DFT results

scheelite-type BaWO4 (space group I41/a) by G0W0@r2SCAN, before the exciton => calculated band gap by G0W0, before the exciton 7.34 eV
monoclinic Na₂CN₂ (space group C2/m) by DFT-r2SCAN => formation energy -0.59 eV per atom